Computed values

the Rh Σ11(113) grain boundary with O at interstitial site 1 was studied in PET-MAD (a learned potential), where its segregation energy normalised per defect equals -0.874 eV, its grain boundary energy (GBE) equals -0.739 J m-2 and its excess volume equals 0.884 angstrom.
a Σ11(113) grain boundary in Cu with C in hole 1, in a 2-fold cell was studied in r²SCAN (relaxing), where its segregation energy normalised per defect equals -0.874 eV, its grain boundary energy (GBE) equals -0.3 J m-2 and its excess volume equals 0.310 angstrom.
Within PET-MAD (a learned potential), a Σ17(410) grain boundary in W with O in hole 1 is found to have a segregation energy normalised per defect of -4.18 eV and an excess volume of 0.382 angstrom.
a Σ3(111) molybdenum boundary with one O atom inserted in cavity 2 and another in cavity 3 was studied in r²SCAN (relaxing), where its segregation energy normalised per defect equals -2.24 eV, its excess volume equals 0.901 angstrom and its GB resistance-area product (RA) equals 1.827 fΩ m².